Simulation summary

compound  system  method  remark  result
third transition state in the aqueous oxidation of the Si-H bond of SiH(NH2)2-H (a cluster model of hydrogen-rich nitride or polysilazane) by HO2⁻  3 further explicit waters, etchant at 1 mol/L, multistep oxidation; at this point: Si-O forms and 2 H transfers  ωB97M-V/SMD//B3LYP-D4  -  Si-H Wiberg bond order (bond to the leaving group) 0.84; intrinsic atomic orbital charge on the central Si 1.26 e; intrinsic atomic orbital charge on the leaving H -0.23 e; Si-O Wiberg bond order (forming bond) 0.10
amorphous gallium zinc oxide with an atomic Ga:Zn ratio of 1:1  O atom (bonded to 2 Ga and 1 Zn; 2.76 Å from the defect) at an O vacancy holding one H (charge -1; as H on metal; the missing O was bonded to 1 Ga and 3 Zn; nearest metals Zn at 1.7 Å, Ga at 1.7 Å, Zn at 1.8 Å, Zn at 2.1 Å and Zn at 3.7 Å)  r2SCAN  such values missed their lab check; a learned potential made the glass; it may ionize in a larger cell; metals trap two of the electrons  quadrupole coupling C_Q of ¹⁷O 5.27 MHz; field-gradient asymmetry η 0.78
complexation reaction [Mn(H₂O)₆]³⁺ + C₂H₆O₇P₂²⁻ = [Mn(C₂H₆O₇P₂)(H₂O)₄]⁺ + 2 H₂O in water  ligand, in any protonation state: 1-hydroxyethane-1,1-diphosphonate  r²SCAN-D4/SMD//B3LYP-D4 with 12 explicit outer waters  the same calculation in ωB97M-V/SMD missed its lab check; the method's mean absolute error on like measurements is 2.9 log units  log10 of the binding constant at 25 °C 10.7
individual Co adatom at the Al(111) B-step with triangular microfacets  -  RPBE  the same calculation in r2SCAN+rVV10 missed its lab check on barriers; the adatom is metastable, as it's lower once it enters or rearranges the surface; it may sink or react before it hops  hopping barrier on the upper terrace 0.177 eV; barrier for descending the step by a hop, from its upper edge 0.362 eV; Ehrlich-Schwoebel barrier by a hop (descent saddle less terrace saddle) 0.351 eV; barrier for descending the step by exchange, from its upper edge 0.011 eV; Ehrlich-Schwoebel barrier by exchange (descent saddle less terrace saddle) 0.000 eV
F at the Σ5 (001) twist grain boundary in fcc Cu  substituting for Cu, 1.56 solute atoms per nm²  LAK + Landauer transport  the same calculation in r2SCAN missed its lab check on pure metals' clean boundaries; may not be converged  specific resistance added to the clean boundary's 0.095 fΩ m²; specific resistance 0.251 fΩ m²; mean electron reflection probability 21.7 %; Landauer conductance per area 0.8642 ×10¹⁵ S/m²
supported Mn_6 cluster on bare MgO(100)  lowest flat-lying form  r²SCAN+rVV10  -  shortest Mn-Mn distance within the cluster 2.65 Å; shortest distance to a surface O atom 2.14 Å; net Bader charge on the cluster -0.06 e; net Hirshfeld spin moment on the cluster 0.0 μB; adhesion energy against the free cluster frozen in this shape (positive if bound) 5.07 eV
A-La₂O₃  N atom occupying an O lattice site neighboring an Y atom occupying a La lattice site, charge 0, spin 1/2, on the O site with 6 La at a mean 2.73 Å, about Cs symmetry, nucleus: La with 6 O at 2.36 to 2.76 Å and 1 N at 2.77 Å, 2.77 Å from the atom with the most spin, mean of 2 alike  r²SCAN on HSE06 geometries  the isotropic part lacks core polarization  isotropic ¹³⁹La hyperfine coupling a 14.7 MHz; axial ¹³⁹La hyperfine coupling b (A∥ = a + 2b) 12.3 MHz
HCOOH* → COOH* + H* on Mo(110) precovered with 2.7 N(CH₃)₂/nm²  1.12 nm² cell  r²SCAN+rVV10//rev-vdW-DF2  the same calculation in rev-vdW-DF2 missed its lab check on clean surfaces' barriers; any barrier to entering the layer is left out  energy of the transition state relative to the gas-phase reactant -1.52 eV
pseudomorphic Al₀.₂₅Ga₀.₇₅N/GaN(0001)  N atom (bonded to 1 Al at 1.89 Å and 3 Ga at 1.95 to 1.96 Å; 3.3 Å from the defect's centre; 4.1 Å into the Al0.25Ga0.75N from the interface at the N face (000-1) of GaN) at an N vacancy (charge 0; spin moment 1 μB; 4.1 Å into the Al0.25Ga0.75N from the interface at the N face (000-1) of GaN) in a stack  HSE06 ΔSCF  atoms' shifts narrowly missed their lab check; one small model of the interface; the alloy is an ordered stand-in; the mean of any spin-split line; includes this model's interface dipole  core-level N 1s binding-energy shift (relative to the mean line inside the GaN without the defect) -0.25 eV
hydroxylated monoclinic ZrO2(001), with 7.5 bridging OH per nm²  band of the antisymmetric C-H stretch of CH3 bonded to Si (6 modes per cell) at the reacting site after the step O-H* + SiMe3(NMe2) → O-SiMe3* + HNMe2, 1.1 nm² cell  r²SCAN+rVV10  such values missed their lab check in r2SCAN+rVV10; the product may have lower forms  harmonic wavenumber (intensity-weighted mean) 3089 cm-1; anharmonic wavenumber (Morse estimate) 2962 cm-1; harmonic wavenumber with D in place of H 2285 cm-1
amorphous silicon nitride with excess silicon and 13 at.% incorporated H (SiN:H, simulated as Si₅₂N₅₆H₁₆)  reaction Si-Si + HCl → Si-Cl + H-Si of one molecule with one Si-Si bond, at the bond with the lowest transition state found  rev-vdW-DF2 on r²SCAN+rVV10 geometries  barely checked against measurements; the glass is a bond-switching model; probably about 0.2 eV too low, to judge by coupled cluster on molecules; the molecule may have easier ways to react; the attacked bond doesn't fully break; a higher saddle may lie on the way  activation barrier (from the molecule's lowest state beside the bond) 1.24 eV
MFM capacitor at V = 0 (film: Pca21 Hf₀.₅Zr₀.₅O₂ (001), both electrodes: Mo (110))  8 cation planes thick, ordered alloy, bcc Mo strained to fit the film, abrupt single-domain model, polarization counted from cubic fluorite, with Ru in place of the metal of the electrode's first plane at its top interface, at the bottom electrode  TASK on r²SCAN+rVV10 geometries  the same calculation in r2SCAN+rVV10 missed its lab check; an electrode reconstructed; includes any change in the interface's bonding  change in the electron barrier on polarization switching (pointing away from the electrode minus toward it) 0.25 eV
amorphous-state AlOF  ligand transfer F* + SiCl3(CH3) → Cl* + SiFCl2(CH3), which hands Cl to a top Al atom (originally bonded to 4 F and 2 O), 1.39 nm² cell  RPBE//r²SCAN+rVV10  not checked against measurements; one site of one small amorphous model; the starting site has a lower form  adsorption energy before reaction (negative if bound) 0.24 eV; reaction energy (from the separated reactants to the separated products) -0.01 eV; reaction energy (from the separated reactants to the adsorbed products, before desorption) 0.11 eV; desorption energy of the gaseous product -0.13 eV
single Au atom adsorbed at an A-type, square-microfaceted step of Ir(111)  -  r²SCAN+rVV10  -  distance to the nearest Ir atom (at the step's foot) 2.71 Å; Bader charge (at the step's foot) -0.11 e; magnitude of its Hirshfeld spin moment (at the step's foot) 0.00 μB
H-covered Si0.25Ge0.75(001)-2×1, strained to the lattice of Si (−3.0%)  reaction H* + H* → H2(g) (recombinative desorption) at neighbouring atoms of two dimers in one row (Si-H and Si-H), 2.36 nm² cell  RPBE//r²SCAN+rVV10  not checked against measurements; one random arrangement of the alloy  reaction energy (to the separated products) 2.12 eV; reaction energy (to the adsorbed products, before desorption) 2.16 eV; desorption energy of the gaseous product -0.04 eV
sapphire (Al₂O₃)  Hf atom occupying an Al lattice site neighboring a Si atom occupying an Al lattice site, in its lowest form at each charge  r2SCAN  not checked against measurements  lowest principal value of the elastic dipole (positive if it expands the crystal) (charge 0) 22.3 eV; middle principal value of the elastic dipole (positive if it expands the crystal) (charge 0) 28.7 eV; highest principal value of the elastic dipole (positive if it expands the crystal) (charge 0) 28.7 eV